| Crystal | Space group | System | Functional | Remark | Result |
|---|---|---|---|---|---|
| AlN(0001), with three F for every four top Al atoms | - | Ti atom (bonded to 4 Cl, and to 2 F of the surface) of intact adsorbed TiCl4, coverage 1.00 per nm² | r2SCAN+rVV10 | the slab has an unscreened polarization field; a bond of the surface opens | smallest bond length d(Ti–Cl) 2.15 Å; maximum Ti–Cl bond length 2.55 Å; minimum adsorbate–substrate bond length d(Ti–F) 2.02 Å; maximum Ti–F bond distance to the substrate 2.06 Å; vertical position with respect to the top non-H surface atom prior to adsorption 1.3 Å |
| ordered Ga0.875Al0.125As | F-43m, cubic | Zn_{Ga}, ordered alloy, Wyckoff 24g, coordinated by 4 As at an average distance of 2.46 Å, most favourable growth limit, chemical potentials relative to the elemental phases of -0.22 eV (Zn) and -0.68 eV (Ga) | r2SCAN with HSE06 band edges + a hydrogenic model with r2SCAN's band mass | not checked against measurements | E_form at the VBM (q = 0) 0.56 eV |
| the reaction HCHO* → HCO* + H* on Ru(0001) precovered with 1.3 PhEt per nm² | - | 1.59 nm² cell, PhEt: ethylbenzene | harmonic transition-state theory on RPBE//rev-vdW-DF2 | - | base-10 logarithm of the forward reaction rate constant in s⁻¹ at 200 °C 12.6; base-10 logarithm of the forward reaction rate constant in s⁻¹ at 300 °C 12.7; base-10 logarithm of the forward reaction rate constant in s⁻¹ at 400 °C 12.7 |
| GaAs (gallium(III) arsenide) | - | Sn_{Ga}–O_{As} pair, charge 0, C3v symmetry, local vibrational mode: the only one, 2-fold degenerate | PBEsol at r2SCAN's lattice | - | harmonic wavenumber for a supercell of 64 lattice sites with single-k-point sampling 390 cm^-1 |
| β-Si3N4(0001) with F and NH coverages of 6.0 and 6.0 nm⁻², respectively | - | ligand transfer F* + SiCl(CH3)3 → Cl* + SiF(CH3)3, which hands Cl to a top Si atom (originally bonded to 3 N and 1 F), 1.50 nm² slab cell | transition-state theory on RPBE//r2SCAN+rVV10 | r2SCAN+rVV10 missed its lab check on barriers | log10 of the pseudo-first-order rate constant in s⁻¹ per free site, from the gas at 1 Torr and 150 °C -40.0; log10 of the pseudo-first-order rate constant in s⁻¹ per free site, from the gas at 1 Torr and 250 °C -32.4; log10 of the pseudo-first-order rate constant in s⁻¹ per free site, from the gas at 1 Torr and 350 °C -27.2 |
| gas-phase dissociative ionization e⁻ + HfH(NMe2)2 → HfH(NMe2) + NMe2⁺ (rearranged) + 2 e⁻ | - | - | ωB97M-V//ωB97X-D3(BJ) | not checked against measurements; the spin-orbit correction may lower a closed shell slightly too much | thermochemical reaction threshold ΔE(0 K) 9.69 eV |
| bare Mo(110) | - | band of the antisymmetric deformation of CH3 bonded to O (2 modes per cell) at the reacting site before the step OMe* → O* + CH3* (earlier: OMe is adsorbed alone), 1.1 nm² cell | PBEsol | such values missed their lab check in r2SCAN+rVV10 | harmonic vibrational frequency (intensity-weighted average) 1402 cm^-1 |
| interstitial-type H defect near the interface of an orthorhombic HfO2(100) layer on non-crystalline SiO2 | - | 6.4 Å deep in the amorphous SiO2 measured from interface #1, number of bonds: 1 to O for charge +1 e, 1 to Si for charge -1 e | TASK | one site in one model; the H stays a proton, with its electrons on the stack's own atoms; its depth differs with its charge; the same calculation in HSE06 missed its lab check | U_eff = E(q+1) + E(q−1) − 2E(q) at q = 0 -0.49 eV |
| clean rutile GeO2(110) surface after O → 2 Cl exchange at 3.7 O sites per nm² | - | reaction O(surface) + Cl2(g) → 2 Cl(surface) + 1/2 O2(g), 1.07 nm² slab cell | rev-vdW-DF2//r2SCAN+rVV10 | not checked against measurements; sensitive to the slab's thickness | mean ΔE_rxn from zero up to this coverage 0.05 eV |
| Sc atom dissolved interstitially in amorphous La2O3 | - | charge q = +3, EF − E_VBM = Eg/2, mean of the per-cell minimum-energy sites | HSE06 on r2SCAN geometries | not checked against measurements; a learned potential made the glass; the glass settled further in some cells; this method may prefer other sites | solution energy relative to a free Sc atom -10.61 eV |
| α-cristobalite SiO2(101) slab bearing 4.9 single silanols (≡Si-OH) per square nanometer of surface | - | band of the bend of OH bonded to Si and Y (one mode per cell) at the reacting site before the step Y-O-H* + HfCl4 → Y-O-HfCl3* + HCl (earlier: YCp3 binds at O-H and loses Cp as CpH, then H2O replaces the grafted group's Cp with OH, releasing CpH (twice)), 1.6 nm² per periodic cell | r2SCAN+rVV10 | one OH had gained or lost an atom beforehand, which the equation doesn't show; noisy force constants | assigned motion's contribution to the vibrational band 78 % |
| an extra Ir atom in amorphous Hf2Si2O5N2 | - | charge +1, mean over cells | PBEsol on r2SCAN geometries | not checked against measurements; a learned potential made the glass; a lower path may be missing | diffusion barrier for 10 Å of travel starting at the global-minimum site 3.34 eV |
| amorphous In-Zn oxide (In:Zn = 2:1) | - | In atom (bonded to 5 O; 3.12 Å from the defect) at interstitial H (charge -1; as a hydroxyl; nearest metals Zn at 2.4 Å, Zn at 2.5 Å, Zn at 2.5 Å, Zn at 2.6 Å and In at 3.0 Å) | r2SCAN | such values missed their lab check, which had only other elements; a learned potential made the glass; it may ionize in a larger cell; metals trap two of the electrons, and in HSE06 such forms are almost never as stable as charge +1 | indium-115 quadrupolar coupling C_Q -303 MHz; asymmetry parameter of the nuclear quadrupole interaction 0.63 |
| vitreous GeSe | - | reaction Ge-Se + H2O → Ge-OH + H-Se of one molecule with one Ge-Se bond, minimum encountered when sampling such bonds | r2SCAN on r2SCAN+rVV10 geometries | the same calculation in r2SCAN+rVV10 missed its lab check on reaction energies; a learned potential made the glass | reaction energy relative to the gas-phase molecule and the pristine glass (negative = exothermic) 0.09 eV |
| (2×2) phase of fcc-site O on Ir(111) at 1/4 ML coverage | - | Cl atom (bonded to In) of intact adsorbed InCl3, coverage = 0.98/nm2 | r2SCAN on r2SCAN+rVV10 geometries | partly dissociated, with a bond stretched by over 18% | ground-state QTAIM charge of Cl -0.52 e; Bader charge of Cl with the core hole (hole charge included) 0.07 e; screening electrons gained by the adsorbate with the core hole (Bader count, which overstates charge transfer) 0.70 |
| amorphous In-Zn oxide (In:Zn = 1:5) | - | O atom (bonded to 1 In and 3 Zn; 3.04 Å from the defect) at an O vacancy with one H 2.7 Å away (charge -1; as H on metal; the missing O was bonded to 4 Zn; the metals nearest to the vacant site are Zn at 1.6 Å, Zn at 1.7 Å, Zn at 1.7 Å, Zn at 2.8 Å and Zn at 3.1 Å) | HSE06 on r2SCAN geometries | such values missed their lab check; a learned potential made the glass; metals trap two of the electrons, and in HSE06 such forms are almost never as stable as charge +1 | nuclear quadrupole coupling constant C_Q of ¹⁷O 2.74 MHz |
| ZnSe (zinc(II) selenide) | - | F hopping between interstitial positions, path: the lowest for long-range travel, charge -1 | PBEsol | not checked against measurements | ΔP_min, lowest principal value of the transition-state elastic dipole tensor less the orientational average of the ground-state one (P > 0 for expansion) -3.8 eV; middle principal value of the elastic dipole difference between the transition state and the orientational average of the ground state, positive for expansion -2.3 eV; highest principal value of the activation elastic dipole tensor (saddle point minus orientation-averaged ground state, positive for expansion) 4.0 eV |
| zinc blende ZnS | - | O_{i} | G0W0 from r2SCAN + r2SCAN relaxation energies | a lower state may be missing; the host's gap may be too narrow; not converged with the cell's size; not checked against measurements | (+/0) defect level above the top of the valence band 0.33 eV |
| In on Hf's site near the interface of amorphous HfO2 on amorphous In3GaZn2O8 | - | 1.2 Å into the amorphous HfO2 from interface 2, at a site bonded to 6 O | HISS | one site in one model; involves a charge at which the stack's own anions bond to each other; the same calculation in HSE06 missed its lab check | U_eff = E(q+1) + E(q−1) − 2E(q) at q = 0 -0.63 eV |
| amorphous In-Ga-Zn oxide (In:Ga:Zn = 1:1:4) | - | Zn atom (bonded to 5 O at 1.97 to 2.41 Å), defect-free, quenched sample 6 | r2SCAN | such values missed their lab check; a learned potential made the glass | C_Q(⁶⁷Zn) 16.8 MHz; asymmetry parameter of the nuclear quadrupole interaction 0.35 |
| InP (indium(III) phosphide) | - | v_{P}–Mg_{In} pair, charge +1, spin 1/2, about C3v symmetry, nucleus: P with 4 In at 2.52 to 2.59 Å, 2.52 Å from the atom with the most spin, mean of 6 alike | HSE06 | this charge is never the stable one; the isotropic part lacks core polarization | ³¹P principal hyperfine coupling constant (smallest in magnitude) 6.43 MHz; ³¹P principal hyperfine coupling constant (intermediate in magnitude) 7.65 MHz; strongest principal phosphorus-31 hyperfine coupling 22.6 MHz |
| amorphous In-Ga-Zn oxide (In:Ga:Zn = 3:2:1) | - | O atom (of a hydroxyl; neighbours In at 2.12 Å (which has 6 O), In at 2.26 Å (6 O); H at 0.976 Å; 0.98 Å from the defect) at interstitial H (charge +1; as a hydroxyl; nearest metals Ga at 2.5 Å, In at 2.6 Å, In at 2.7 Å, In at 2.8 Å and In at 2.8 Å) | r2SCAN with a full core hole | such values missed their lab check; a learned potential made the glass | shift in the O K-edge absorption threshold with respect to the same atom without the defect 0.92 eV; defect-induced shift of the same atom's O K-edge absorption centroid 0.84 eV |
| perovskite BaZrO3:Sn (4 Sn_Zr per 8 f.u.) | - | single quasirandom supercell, lattice fixed at its zero-stress parameters, P42/mmc phase, a ≤ b ≤ c in pseudocubic notation, single-domain state at 0 K | r2SCAN+rVV10 with PBEsol's Born charges and ε∞ | this method missed its lab check | avg. static dielectric constant κ 26.6; static dielectric constant along a 26.4; total (electronic + ionic) dielectric constant along b 26.4; static permittivity εc 27.0 |
| MoI4 + SiH2Cl2 → Mo(SiHCl2)I3 + HI (silylation, gas phase) | - | - | ωB97M-V//ωB97X-D3(BJ) | not checked against measurements | ΔrH(298 K) 83.1 kJ/mol; reaction Gibbs energy ΔrG at 100 °C and 1 bar 85.4 kJ/mol; reaction Gibbs energy ΔrG at 200 °C and 1 bar 86.5 kJ/mol; reaction Gibbs energy ΔrG at 300 °C and 1 bar 87.4 kJ/mol; reaction Gibbs energy ΔrG at 400 °C and 1 bar 88.3 kJ/mol |